When AgPt(PO4)2 in P-1 is calculated with r²SCAN, the Bader volume averaged over Ag sites is 24.1 Å3, the Bader volume averaged over Pt sites is 11.7 Å3, the Bader volume averaged over P sites is 2.9 Å3 and the Bader volume averaged over O sites is 14.3 Å3.

When Y3Sc7Rh4 in C2/m is calculated with r²SCAN, the Bader volume averaged over Y sites is 18.4 Å3, the Bader volume averaged over Sc sites is 16.3 Å3 and the Bader volume averaged over Rh sites is 35.8 Å3.

We ran r²SCAN on Co2S3 in Pbcn and found that its Bader volume averaged over Co sites is 9.2 Å3 and its Bader volume averaged over S sites is 16.4 Å3.

When Sc3Zr4Ti in Pmm2 is calculated with r²SCAN, the Bader volume averaged over Sc sites is 15.2 Å3, the Bader volume averaged over Zr sites is 27.9 Å3 and the Bader volume averaged over Ti sites is 24.9 Å3.

We ran r²SCAN on Zn5GaAl6 in P2/m and found that its Bader volume averaged over Zn sites is 16.6 Å3, its Bader volume averaged over Ga sites is 19.1 Å3 and its Bader volume averaged over Al sites is 13.9 Å3.

When BaIr2As2 in C2/c is calculated with r²SCAN, the Bader volume averaged over Ba sites is 26.9 Å3, the Bader volume averaged over Ir sites is 23.1 Å3 and the Bader volume averaged over As sites is 19.1 Å3.

We ran r²SCAN on BaCa7Mg5 in Imm2 and found that its Bader volume averaged over Ba sites is 38.5 Å3, its Bader volume averaged over Ca sites is 24.1 Å3 and its Bader volume averaged over Mg sites is 52.3 Å3.

When CsK2Au3P2 in R-3m is calculated with r2SCAN+rVV10, the Bader volume averaged over Cs sites is 36.5 Å3, the Bader volume averaged over K sites is 20.9 Å3, the Bader volume averaged over Au sites is 26.5 Å3 and the Bader volume averaged over P sites is 29.6 Å3.

When K3BaCe2O6 in C2/m is calculated with r2SCAN+U, the Bader volume averaged over K sites is 20.1 Å3, the Bader volume averaged over Ba sites is 24.1 Å3, the Bader volume averaged over Ce sites is 17.4 Å3 and the Bader volume averaged over O sites is 17.0 Å3.

We ran r²SCAN on Y5S4 in R-3m and found that its Bader volume averaged over Y sites is 19.5 Å3 and its Bader volume averaged over S sites is 27.0 Å3.

We ran r²SCAN on Mn2ZnGa2 in C2/m and found that its Bader volume averaged over Mn sites is 13.5 Å3, its Bader volume averaged over Zn sites is 16.3 Å3 and its Bader volume averaged over Ga sites is 17.4 Å3.

We ran r²SCAN on Y4Au2Zn in R-3m and found that its Bader volume averaged over Y sites is 18.2 Å3, its Bader volume averaged over Au sites is 40.2 Å3 and its Bader volume averaged over Zn sites is 24.5 Å3.

We ran r²SCAN on RuAsTe in P2_1/c and found that its Bader volume averaged over Ru sites is 16.8 Å3, its Bader volume averaged over As sites is 19.4 Å3 and its Bader volume averaged over Te sites is 23.6 Å3.

When PbTeF6 in P2_1/c is calculated with r²SCAN, the Bader volume averaged over Pb sites is 21.3 Å3, the Bader volume averaged over Te sites is 14.5 Å3 and the Bader volume averaged over F sites is 14.5 Å3.

When Ba6PSe4 in Cmcm is calculated with r2SCAN+rVV10, the Bader volume averaged over Ba sites is 31.7 Å3, the Bader volume averaged over P sites is 49.5 Å3 and the Bader volume averaged over Se sites is 42.6 Å3.

We ran r²SCAN on ZrPdZn11 in C2/m and found that its Bader volume averaged over Zr sites is 16.5 Å3, its Bader volume averaged over Pd sites is 17.7 Å3 and its Bader volume averaged over Zn sites is 14.3 Å3.

We ran r²SCAN on Sc4RhTe in Pnma and found that its Bader volume averaged over Sc sites is 14.1 Å3, its Bader volume averaged over Rh sites is 35.8 Å3 and its Bader volume averaged over Te sites is 37.3 Å3.

We ran r²SCAN on Cu3SbS2 in C2/m and found that its Bader volume averaged over Cu sites is 13.6 Å3, its Bader volume averaged over Sb sites is 26.1 Å3 and its Bader volume averaged over S sites is 22.3 Å3.

When MgPd9Zn2 in P4/mmm is calculated with r²SCAN, the Bader volume averaged over Mg sites is 5.3 Å3, the Bader volume averaged over Pd sites is 16.6 Å3 and the Bader volume averaged over Zn sites is 11.2 Å3.

When C17H20ClN in P21 is calculated with r2SCAN+rVV10, the Bader volume averaged over C sites is 10.5 Å3, the Bader volume averaged over H sites is 6.9 Å3, the Bader volume averaged over N sites is 10.2 Å3 and the Bader volume averaged over Cl sites is 30.1 Å3.

When Tl2NiAsF6 in P-1 is calculated with r2SCAN+U, the Bader volume averaged over Tl sites is 27.0 Å3, the Bader volume averaged over Ni sites is 8.8 Å3, the Bader volume averaged over As sites is 18.3 Å3 and the Bader volume averaged over F sites is 13.8 Å3.

We ran r²SCAN on RhPd2Bi in P4/mmm and found that its Bader volume averaged over Rh sites is 16.6 Å3, its Bader volume averaged over Pd sites is 16.2 Å3 and its Bader volume averaged over Bi sites is 18.1 Å3.

When MnNiPdAl in I-4m2 is calculated with r²SCAN, the Bader volume averaged over Mn sites is 11.0 Å3, the Bader volume averaged over Ni sites is 14.9 Å3, the Bader volume averaged over Pd sites is 20.3 Å3 and the Bader volume averaged over Al sites is 7.2 Å3.

When FeGe2 in C2/m is calculated with r²SCAN, the Bader volume averaged over Fe sites is 11.8 Å3 and the Bader volume averaged over Ge sites is 16.1 Å3.

When BaNb2Xe5F22 in Fmmm is calculated with r²SCAN, the Bader volume averaged over Ba sites is 23.1 Å3, the Bader volume averaged over Nb sites is 8.5 Å3, the Bader volume averaged over Xe sites is 33.9 Å3 and the Bader volume averaged over F sites is 16.1 Å3.

When C13H9Cl2NO3S in P-1 is calculated with r2SCAN+rVV10, the Bader volume averaged over C sites is 10.5 Å3, the Bader volume averaged over H sites is 6.0 Å3, the Bader volume averaged over O sites is 17.6 Å3, the Bader volume averaged over N sites is 13.2 Å3, the Bader volume averaged over S sites is 5.6 Å3 and the Bader volume averaged over Cl sites is 30.0 Å3.

When Fe5Co in Cmmm is calculated with r²SCAN, the Bader volume averaged over Fe sites is 11.5 Å3 and the Bader volume averaged over Co sites is 12.0 Å3.

When LiOsO2F2 in P2_1/c is calculated with r²SCAN, the Bader volume averaged over Li sites is 3.1 Å3, the Bader volume averaged over Os sites is 10.6 Å3, the Bader volume averaged over O sites is 12.0 Å3 and the Bader volume averaged over F sites is 13.3 Å3.

We ran r²SCAN on ScZrCSe in P6_3mc and found that its Bader volume averaged over Sc sites is 10.2 Å3, its Bader volume averaged over Zr sites is 12.9 Å3, its Bader volume averaged over C sites is 17.2 Å3 and its Bader volume averaged over Se sites is 25.2 Å3.

When Ba2Mo2F11 in P3_2 is calculated with r2SCAN+U, the Bader volume averaged over Ba sites is 25.5 Å3, the Bader volume averaged over Mo sites is 11.8 Å3 and the Bader volume averaged over F sites is 15.1 Å3.

We ran r²SCAN on Ba3SrAu3 in P21/m and found that its Bader volume averaged over Ba sites is 41.5 Å3, its Bader volume averaged over Sr sites is 21.6 Å3 and its Bader volume averaged over Au sites is 46.0 Å3.

We ran r²SCAN on MoRh in P4/mmm and found that its Bader volume averaged over Mo sites is 13.4 Å3 and its Bader volume averaged over Rh sites is 15.5 Å3.